DFT results

r²SCAN run on 4H-SiC [P63mc, No. 186], Na-for-C substitution, 4H, hexagonal C site, q=+2, 1 unpaired e⁻, Na displaced into a vacancy–interstitial pair-like geometry finished: interatomic distance between Na and the 3rd through 4th nearest of the carbon atoms neighboring it or its unrelaxed position = 2.42 angstrom, stretching constant k(Na–C) for the 3rd–4th nearest C among atoms neighboring Na or its starting site = 1.5 eV/Å², Na–Si distance (4th nearest Si among the neighbors of Na and of its original site) = 3.04 angstrom, k_stretch(Na–Si) for the 4th closest Si to Na among those adjacent to it or to its initial site = 1.1 eV/Å²